First-principles data

When the (11-20) facet of TaWN2 [P3m1] (4.6 Å thick film) is calculated with DFT-PBE, the electronic DOS in a window of about ±0.2 eV centered on the Fermi energy is 0.374 states/eV per atom.
We ran PET-OMat-S (machine-learned potential) on Ga4AlP4As [Imm2] and found that its lowest ω_opt(Γ) (< 0 if imaginary) is 68.06 cm-1.
We ran r2SCAN+rVV10 on the (100) facet of MgHg2Te3 [I-4m2] (9.2 Å thick film) and found that its ionization energy is 5.43 eV.
We ran PBE0@PBE on the (11-20) facet of rhombohedral perovskite CsGeBr3 (12.0 Å thick film) and found that its calculated lowest direct bandgap is 3.711 eV.
We ran PBE+D3(BJ) on Se8S [P1] and found that its formation energy from the elements is 0.00 eV per atom.
When PbSO3 [P21/m] is calculated with r2SCAN+rVV10, the calculated energy band gap is 3.81 eV.
We ran DFT-PBEsol on SiGe2N4 [Imma] and found that its volume per atom is 9.5 Å³/atom.
When the (010) facet of RhCo2 [Immm] (7.2 Å thick film) is calculated with DFT-PBE, the electronic DOS in a window of about ±0.2 eV centered on the Fermi energy is 1.385 states/eV per atom, the spin polarisation in the vicinity of the Fermi level is -53.37 % and the largest local magnetic moment (spin contribution) is 1.925 μ_B.
When AgCuIn4 [I422] is calculated with DFT-r2SCAN, the cell length a is 6.834 Å and the unit-cell parameter c is 5.380 Å.
We ran DFT-r2SCAN on a (100)-oriented film of MnCoF4 (t_film ≈ 10 Å, surface ∥ parent {110}_tet, H replacing the outermost F) and found that its magnetic moment is 1.30 μB/atom.
We ran optB88-vdW on Sb incorporated on the S sublattice (site 1 of 6) in PdTiMoS6 [Cm] (1 of 30 replaced) and found that its electronic DOS in a window of about ±0.4 eV centered on the Fermi energy is 0.300 states/eV per atom.
When the (100) facet of CuTiGe [Cmcm] (3.8 Å thick film) is calculated with DFT-PBEsol, the E_vac − EF is 4.01 eV.
When the (100) facet of rutile SnO2 (7.2 Å thick film) is calculated with PBE+D3(BJ), the EA is 6.18 eV. Experimentally, SnO2 (P42/mnm) has an electron affinity of 4.8 eV.
When the (100) facet of SrCaTi2O6 [I-42m] (5.4 Å thick film) is calculated with DFT-PBE, the ionization energy is 5.67 eV.
We ran DFT-r2SCAN on Zr substituting for Nb (site 2 of 2) in NbMoN2 [P3m1] (1 in 8) and found that its electronic DOS in a window of about ±0.4 eV centered on the Fermi energy is 0.293 states/eV per atom.
We ran DFT-PBEsol on a sheet of TaWTe3S (remark: doubtful) and found that its E_vac − EF is 5.02 eV.
When Br incorporated on the Se sublattice (site 1 of 2) in Zn2SeTe [P2] (1 of 6 replaced) is calculated with PET-OMat-S+D3(BJ) (machine-learned potential), the ΔE_sub is 0.20 eV.
We ran DFT-PBE on the (010) facet of GaAlSb2 [Pmc21] (7.6 Å thick film) and found that its calculated lowest direct bandgap is 0.817 eV.
We ran DFT-PBE on a neutral In monovacancy (site 6 of 6) in In6AlP2As5 [P1] (28 atoms per supercell) (remark: doubtful) and found that its net spin magnetic moment per cell is 0.451 μ_B and its largest local magnetic moment (spin contribution) is 0.100 μ_B.
We ran DFT-r2SCAN on the (10-10) facet of w-InN (12.4 Å thick film) and found that its ionization energy is 5.23 eV.
When neutral P on the Cl site in a sheet of WPCl (36 atoms per supercell) is calculated with DFT-HSE06, the calculated E_gap (HOMO-LUMO) is 0.529 eV and the largest local magnetic moment (spin contribution) is 0.193 μ_B.
When the (0001) surface of C40 TaSi2 [P6222] (4.4 Å film) is calculated with SevenNet-l3i5 (machine-learned potential), the surface energy σ is 1.60 J/m^2.
We ran MS2 on the (110) facet of BN [F-43m] (7.7 Å thick film) and found that its ionization energy is 6.75 eV.
When the (0001) facet of Mn3Fe4 [R-3m] (11.2 Å thick film) is calculated with optB86b-vdW (remark: doubtful), the electronic DOS in a window of about ±0.2 eV centered on the Fermi energy is 1.185 states/eV per atom, the spin polarisation in the vicinity of the Fermi level is 23.54 % and the largest local magnetic moment (spin contribution) is 2.602 μ_B.